Crystal; Symmetry; System; Functional; Remark; ΔEf [eV]
ZrCu7Al5; Cm; neutral Cu vacancy (site 2 of 3), 26-atom cell, from the pure elements; r²SCAN+SOC; doubtful: it includes the strain energy of another functional's geometry; 1.60
Ta4AuC2P; P-6m2; neutral Au vacancy, 32-atom cell, from the pure elements; DFT-r2SCAN; -; 2.38
ZrPd₄Zn₅; P4/mmm, No. 123; neutral point defect V_Zr, 40-atom supercell, referenced to the pure elements; r²SCAN+SOC; doubtful; 2.21
SrCa₅Ag₆; P2/m, No. 10; neutral point defect Sr_Ca (site 3 of 3), 24-atom supercell, referenced to the pure elements; r²SCAN+rVV10; -; 0.19
Ta₂Nb₃VC₃; P3m1, No. 156; neutral point defect Nb_Ta (site 2 of 2), 36-atom supercell, referenced to the pure elements; DFT-PBEsol; -; 0.19
MgTiPtPd; F4̄3m, No. 216; neutral point defect Pt_Pd, 32-atom supercell, referenced to the pure elements; TM; -; -0.39
Ag₅Al; P4/mmm, No. 123; neutral point defect V_Ag (site 2 of 3), Ag-rich limit, 24-atom supercell; AM05; doubtful: it includes the strain energy of another functional's geometry; 1.17
Ga4AlSb5; I-4m2; neutral Al vacancy, 50-atom cell, from the pure elements; DFT (LDA); doubtful: it includes the strain energy of another functional's geometry; 2.53
YAuSi; P6̄m2, No. 187; neutral point defect V_Au, 36-atom supercell, referenced to the pure elements; DFT-HSE06; doubtful: it includes the strain energy of another functional's geometry; 2.34
PtCu₃; C2/m, No. 12; neutral point defect V_Cu (site 3 of 3), Cu-rich limit, 32-atom supercell; DFT-HSE06; doubtful: it includes the strain energy of another functional's geometry; 1.41
Ni₂AgAl₃; P3m1, No. 156; neutral point defect V_Al (site 2 of 3), 24-atom supercell, referenced to the pure elements; DFT-PBEsol; -; 1.87
MnCo₇; Fm3̄m, No. 225; neutral point defect Heᵢ, Co-rich limit, 32-atom supercell; PET-OMat-S (machine-learned potential); -; 46.26
S; P212121; neutral S vacancy (site 2 of 4), 32-atom cell, from the pure elements; HSE06+D3(BJ); doubtful: it includes the strain energy of another functional's geometry; 0.17
ScTaRuIr; F4̄3m, No. 216; neutral point defect V_Sc, 32-atom supercell, referenced to the pure elements; PET-OMat-S (machine-learned potential); -; 2.18
Zr₃Ta₂Ge₃; P6₃/mcm, No. 193; neutral point defect V_Ta, 32-atom supercell, referenced to the pure elements; DFT-HSE06; doubtful: it includes the strain energy of another functional's geometry; 2.05
PbCd₂Hg₂Se₅; P1, No. 1; neutral point defect V_Hg (site 2 of 2), 30-atom supercell, referenced to the pure elements; DFT-r2SCAN; doubtful: it includes the strain energy of another functional's geometry; 1.51
Ba₂Pt₆BSb; R3̄m, No. 166; neutral point defect Baᵢ, 30-atom supercell, referenced to the pure elements; DFT-HSE06; doubtful: it includes the strain energy of another functional's geometry; 1.02
Ca2HfPt7P3; I-4m2; neutral Pt vacancy (site 1 of 4), 26-atom cell, from the pure elements; r²SCAN+D3(BJ)-ATM+SOC; doubtful: it includes the strain energy of another functional's geometry; 2.13
In2AlP3; C222; neutral Al interstitial, 24-atom cell, from the pure elements; DFT-HSE06; doubtful: it includes the strain energy of another functional's geometry; 4.05
GaBNP; Pmc21; neutral N vacancy, 32-atom cell, from the pure elements; DFT (LDA); doubtful: it includes the strain energy of another functional's geometry; 3.67
WPt2Cu; P4/mmm; neutral Cu-on-Pt antisite, 32-atom cell, from the pure elements; DFT-PBEsol; -; 0.88
MgCd7Se4Te4; P3m1; neutral Se-on-Te antisite (site 1 of 4), 48-atom cell, from the pure elements; MACE-MPA-0 (machine-learned potential); -; -0.36
Ba5InAl5; P-6m2; neutral C interstitial, 33-atom cell, from the pure elements; DFT (LDA); doubtful: it includes the strain energy of another functional's geometry; 1.47
Sc₃InAl₄N₈; Pm, No. 6; neutral point defect V_N (site 2 of 8), 48-atom supercell, referenced to the pure elements; r²SCAN+rVV10; doubtful: it includes the strain energy of another functional's geometry; 4.78
La₂Zn₅Al₃; P4̄m2, No. 115; neutral point defect V_La, 40-atom supercell, referenced to the pure elements; DFT-r2SCAN; -; 4.20
YMnCrSi₂; I4̄m2, No. 119; neutral point defect Cᵢ, 25-atom supercell, referenced to the pure elements; DFT-r2SCAN; -; 1.30
US₂O₉; P1̄, No. 2; neutral point defect V_O (site 4 of 9), 24-atom supercell, referenced to the pure elements; DFT-HSE06; doubtful: it includes the strain energy of another functional's geometry; 2.46
Au₁₀Zn₂Bi; P1̄, No. 2; neutral point defect V_Au (14-fold site), 26-atom supercell, referenced to the pure elements; PET-MAD-S 1.6 (machine-learned potential); -; 0.24
Sr₂AuSb; Fm3̄m, No. 225; neutral point defect V_Sr, 32-atom supercell, referenced to the pure elements; DFT-PBEsol; doubtful; 2.99
V₂CS; R3̄m, No. 166; neutral point defect v_V, 28-atom supercell, referenced to the pure elements; rMS-RPBEl; doubtful: it includes the strain energy of another functional's geometry; 2.08
FePd₆Al; P4/mmm, No. 123; neutral point defect Pd_Al, 32-atom supercell, referenced to the pure elements; DFT-PBEsol; -; 2.27
ZrTi₂VN₄; F222, No. 22; neutral point defect v_Ti (site 1 of 2), 32-atom supercell, referenced to the pure elements; DFT-PBEsol; -; 3.28